Computed values

- gas-phase electron-impact dissociative ionization W(CO)3(N2) + e⁻ → N2⁺ + W(CO)3 + 2e⁻: ωB97M-V//ωB97X-D3(BJ) (remark: not checked against measurements) thermochemical threshold E_th(0 K) 16.91 eV
- adsorbate-free Mo(110), surface Mo atom (bonded to 10 Mo, and to O of the adsorbate; 0.1 Å above the adsorbate-free surface's top heavy atom; one of 3 alike) beside the adsorbed product of the step OH* → O* + H* (earlier: OH is adsorbed alone), coverage 0.89 per nm²: RPBE ΔSCF on r²SCAN+rVV10 geometries (remark: the product may have lower forms) binding energy of the Mo 3d5/2 photoemission line (zero at the Fermi level, calibrated using one measured line) 227.97 eV, Mo 3d5/2 binding energy shift relative to the substrate peak 0.07 eV